## gaseous C2H6, name: ethane
ωB97X-D3(BJ) results
Hirshfeld group charge of each CH3: 0.00 e

## gaseous (SiMe2O)3, name: hexamethylcyclotrisiloxane
ωB97X-D3(BJ) results
Hirshfeld group charge of each CH3: -0.08 e
Hirshfeld (stockholder) charge of each Si atom: 0.51 e
Hirshfeld (stockholder) charge of each O atom: -0.36 e

## gaseous Me2SO⁺, doublet, cation of: dimethyl sulfoxide
ωB97X-D3(BJ) results
Hirshfeld group charge of each CH3: 0.28 e
Hirshfeld partial charge on sulfur: 0.54 e
Hirshfeld partial charge on oxygen: -0.10 e
sum of Hirshfeld atomic spin populations within each CH3 group: 0.08
Hirshfeld atomic spin population of sulfur: 0.38
Hirshfeld atomic spin population of oxygen: 0.46

## gaseous MeC≡CMe⁺, doublet, cation of: 2-butyne
ωB97X-D3(BJ) results
Hirshfeld group charge of each CH3: 0.34 e
Hirshfeld charge on each C atom that bears no H: 0.16 e
sum of Hirshfeld atomic spin populations within each CH3 group: 0.11
Hirshfeld spin population on each C atom that bears no H: 0.39